3R graphite (carbon), starting from the C2/m structure by GFN1-xTB (tight binding) → bulk modulus B 181 GPa; vs expt.: C (diamond, Fd-3m): bulk modulus = 440 GPa
tetragonal RbCuAlN2 (P-4m2, no. 115), +1% (001) biaxial strain, out-of-plane dimension fixed by PBE → net magnetization 0.11 μB per atom
K4Na4SiGe3As8 (C2) by revPBE → harmonic average of the effective mass of holes over crystal directions 1.417 m_e
TaReS3Se (P3m1) by PBE+rVV10L → net magnetization 0.05 μB per atom